Calculated properties

Q: What does DFT (r2SCAN) give for an interstitial P atom in sinoite (Si2ON2) (remark: the spin is unsure; a lower state may be missing)?
A: The P site-projected magnetic moment inside the PAW augmentation sphere, defect charge +2 is 0.39 μB and the P site-projected magnetic moment inside the PAW augmentation sphere, defect charge 0 is 0.21 μB.